Computed values

Crystal	Symmetry	Case	Method	Result	lab value
tetragonal magnesium indium telluride	I-4	-	r2SCAN+SOC	electrical conductivity per relaxation time σ/τ of the undoped material at 900 K 0.00067 ×10¹⁸ per Ω m s	-
hexagonal PdMnAs	P-62m	-	r2SCAN	mean phonon frequency ⟨ω⟩ for Mn atoms 127 cm⁻¹; mean phonon frequency ⟨ω⟩ for Pd atoms 94 cm⁻¹; mean phonon frequency ⟨ω⟩ for As atoms 157 cm⁻¹	-
o-phosphoric anhydride	-	-	HSE06	high-frequency relative permittivity 2.39; refractive index 1.55; birefringence 0.043; normal-incidence reflectance below the band gap 0.046; electronic polarizability αe 6.71 Å³ per formula unit	refractive index 1.589 (O-form, orthorhombic, at 589 nm, greatest principal value), size of the birefringence 0.044 (orthorhombic (metastable))
orthorhombic CsGeB3O7	Pna21	-	r2SCAN	high-frequency relative permittivity 2.52; vibrational part of the static dielectric constant 3.00; refractive index 1.59; birefringence 0.043; normal-incidence reflectance below the band gap 0.051; electronic polarizability αe 13.3 Å³ per formula unit	-
C2H2N8O3Pb	C2/c	electrons	HSE06+SOC	maximum power factor per unit relaxation time (PF/τ) at 300 K 8.5 ×10¹⁰ W/(m K² s); maximum power factor per unit relaxation time (PF/τ) at 600 K 12 ×10¹⁰ W/(m K² s); maximum power factor per unit relaxation time (PF/τ) at 900 K 12 ×10¹⁰ W/(m K² s)	-
orthorhombic scandium oxide bromide	Pmmn	absolute temperature 300 K	r2SCAN+rVV10	cubic force at classical thermal amplitudes (% of harmonic) 15; 100 × τ_4ph⁻¹/τ_total⁻¹ for heat-carrying modes 18; coherence contribution to lattice thermal conductivity in percent 3	-
tetragonal CuEuSeF	P4/nmm	-	r2SCAN	isochoric specific heat capacity (298 K) 0.302 J/(g K)	-
half-Heusler AlLiGe	-	-	HSE06+SOC	undoped Seebeck coefficient at 300 K -13 μV K⁻¹; undoped Seebeck coefficient at 600 K 4 μV K⁻¹; undoped Seebeck coefficient at 900 K 14 μV K⁻¹	-